formula; space group; functional; result
orthorhombic MnFe2Co8Ni; Cmm2; DFT-r2SCAN; "density of states within about 0.4 eV of the Fermi energy 0.809 states/eV per atom; spin polarization around the Fermi energy -65.50 %; highest spin magnetic moment among all atomic sites 3.530 μB"
A15 V3Pd; Pm-3n; DFT-HSE06; density of states within about 0.4 eV of the Fermi energy 0.905 states/eV per atom
body-centered cubic V; -; DFT-PBEsol; density of states within about 0.4 eV of the Fermi energy 1.579 states/eV per atom
orthorhombic La2CuO4; -; DFT-HSE06; density of states within about 0.4 eV of the Fermi energy 0.107 states/eV per atom